Calculated properties

At the DFT-PBEsol level, SnSe2O6 (space group P21/c) (biaxially strained by +1.2% in the (100) plane) shows a min. optical phonon freq. at Γ (imag. as negative) of 19.18 cm-1.
At the SOGGA11 level, TiCu2 (space group Fd-3m) (remark: without LO-TO splitting) shows a maximum zone-center phonon frequency (no LO-TO splitting) of 321 cm-1.
At the DFT-PBEsol level, ScGaIn2S6 (space group Pm) shows a static dielectric constant of 13.
At the DFT-HSE06 level, CsRbTeF4Br2 (space group I-4m2) shows an atomic volume of 31 Å3/atom.
According to SCAN, Ti6AgTe2 (space group P-62m) has a ΔH_f of -0.3 eV per atom.
According to DFT-PBEsol, InGaSe2 (indium gallium selenide) (space group R3m) has a bulk modulus of 53 GPa.
At the GW (G0W0 from HSE06) level, In2GaP2Sb (space group I-4m2) shows a computed smallest direct gap of 0.934 eV.
According to DD-r2SCANH, Sc2In2AlN5 (scandium indium aluminum nitride) (space group R3m) has a computed E_g of 3.1 eV.